Computed values

compound & symmetry & method & formation energy from the elements [eV per atom] \\
\hline
rhombohedral Cd$_3$Hg$_2$Te$_5$ (cadmium mercury telluride) & R3m & r²SCAN & -0.42 \\
ScYAuAg & F-43m & PET-OMAD-S (machine-learned potential) & -0.57 \\
tetragonal intermetallic RhCu$_4$Al$_5$ & P4/m & r²SCAN & -0.43 \\
GaB2NSb2 & P3m1 & PET-OMAD-S (machine-learned potential) & 0.14 \\